Simulation summary

compound; symmetry; system; functional; remark; result
Ge2SSe3Sn2; Pm; -2.4% uniaxial deformation along [100]; PBEsol0; -; calculated band gap 1.59 eV
Al2AsP; P21/m; -; PET-MAD-S 1.6 (machine-learned potential); -; lowest q = 0 optical phonon frequency ν_opt (minus sign if imaginary) 54.19 cm⁻¹
As4MoNb; Cm; -; PET-MAD-S 1.6 (machine-learned potential); -; "shear modulus (VRH average) 79.75 GPa; Hill Young's modulus EH 195.7 GPa; Poisson's ratio (Voigt–Reuss–Hill average) 0.227; longitudinal sound speed in the polycrystalline material 5.450 km/s; shear sound speed (polycrystalline) 3.240 km/s; θD from the mean sound velocity 409.1 K"
O3Sc2; P-3m1; -; DFT (PBEsol); -; average electron effective mass 0.91 m_e
C2SiTi; P3m1; (0001)-plane biaxial strain: +1%; MACE-MPA-0 (machine-learned potential); -; "elastic strain energy 2.666 meV per atom; average in-plane stress (tensile positive) 3.540 GPa"
SSe2Sn4Te; Pm; in the unit cell of Ge4SSe2Te; rev-vdW-DF2; doubtful; average DOS within approximately ±0.2 eV of the Fermi level 0.068 states/eV per atom
Na3OCl; Pm-3m; -1% biaxial strain in the (001) plane; r2SCAN meta-GGA; -; "elastic strain energy 1.049 meV per atom; average in-plane stress (tensile positive) -0.966 GPa"
Al2LuO6Y; Imm2; -; r²SCAN+D3(BJ); doubtful; orientationally averaged effective hole mass (harmonic average) 1.062 m_e
W2GeSi3; Cm; -1% uniaxial strain along [001]; r2SCAN meta-GGA; -; "largest Si–ligand distance in the first coordination shell 2.670 Å; average Poisson strain 0.194 %"
K2CuCl4; P4/mmm; -; WC; not the ground state; calculated band gap 0.20 eV
Sr2CuCoO6; P4/mmm; -1% uniaxial strain along [100]; DFT (PBEsol); -; calculated band gap 0.00 eV
AgFOSr; P4/nmm; -; DFT (PBE); -; E_f -1.98 eV/atom
K4MoCO6; C2; -; r2SCAN meta-GGA; -; average electron effective mass 0.63 m_e
HfO3Zn; R3c; -; DFT (PBEsol); without LO-TO splitting; top zone-centre optical mode 757 cm⁻¹
Mg2TiGeO6; R3; -; DFT (PBE); -; average electron effective mass 1.40 m_e
AgCo2Ta; P4/mmm; -; DFT (PBE); -; "lattice parameter a 4.019 Å; lattice constant c 3.380 Å; calculated density 12.37 g/cc; ⟨dNN⟩ 2.626 Å"
AlGaN2; P3m1; -; GW (G₀W₀@PBE); -; calculated band gap 3.90 eV
MgOS; R3m; (0001)-plane biaxial strain: +0.8%; r²SCAN+rVV10; -; atomic volume 14.5 Å^3/atom
CaMnSSe; R3m; -; DFT (PBEsol); not the ground state; E_f -1.21 eV/atom
MoP3TaW; Amm2; -1.2% uniaxial deformation along [100]; PET-MAD-S 1.6 (machine-learned potential); -; "elastic strain energy 2.377 meV per atom; axial stress under uniaxial loading (tensile positive) -4.147 GPa"
MoS2Te2W; P-6m2; (0001)-plane biaxial strain: +0.8%; r²SCAN+rVV10; without LO-TO splitting; top zone-centre optical mode 431 cm⁻¹
Hf2N2S; P63/mmc; -; DFT (PBEsol); -; ε(0) 20.5
LaO6Sc2Y; R32; under an applied pressure of 8 GPa; DFT (PBE); -; "lattice parameter a 5.657 Å; lattice constant c 13.52 Å; calculated density 5.501 g/cc; ⟨dNN⟩ 2.101 Å; minimum first-shell coordination distance d_min of Sc 2.053 Å; largest Sc–ligand distance in the first coordination shell 2.078 Å"
LaSbSeZn; P4/nmm; -; r2SCAN meta-GGA; -; lowest q = 0 optical phonon frequency ν_opt (minus sign if imaginary) 40.55 cm⁻¹